Crystal	System	Method	Remark	Result
isolated F⁰–F⁰ atom pair	lowest-lying state found, classical elastic scattering, repulsive part of the interaction, vs. relative kinetic energy	scalar-relativistic PBE0	not checked against measurements	momentum-transfer cross section (at 100 eV) 1.41 Å²; momentum-transfer cross section (at 300 eV) 0.802 Å²; momentum-transfer cross section (at 1000 eV) 0.353 Å²; momentum-transfer cross section (at 3000 eV) 0.128 Å²
pair of neutral F and Br atoms in vacuum	lowest-lying state found, classical elastic scattering, repulsive part of the interaction, vs. relative kinetic energy	scalar-relativistic Hartree-Fock	not checked against measurements	momentum-transfer cross section (at 100 eV) 2.63 Å²; momentum-transfer cross section (at 300 eV) 1.62 Å²; momentum-transfer cross section (at 1000 eV) 0.777 Å²; momentum-transfer cross section (at 3000 eV) 0.348 Å²
pair of neutral Sc and Ir atoms in vacuum	lowest-lying state found, classical elastic scattering, repulsive part of the interaction, vs. relative kinetic energy	scalar-relativistic CCSD(T)	not checked against measurements	momentum-transfer cross section (at 100 eV) 4.02 Å²; momentum-transfer cross section (at 300 eV) 2.65 Å²
an isolated pair of neutral Sn and Pb atoms	lowest electronic state found, classical scattering by the repulsive part of the potential, by centre-of-mass energy	scalar-relativistic ωB97M-V	not checked against measurements	momentum-transfer cross section (at 100 eV) 5.88 Å²; momentum-transfer cross section (at 300 eV) 3.93 Å²; momentum-transfer cross section (at 1000 eV) 2.30 Å²; momentum-transfer cross section (at 3000 eV) 1.28 Å²